DFT results

LAK on r²SCAN geometries run on amorphous InGaZnO4 of low density (4.75 g/cm³), O atom (bonded to 2 In and 1 Ga at 1.89 to 2.04 Å), defect-free, quenched sample 8 (remark: such values missed their lab check; a learned potential made the glass) finished: ¹⁷O NMR quadrupolar coupling parameter C_Q = 4.25 MHz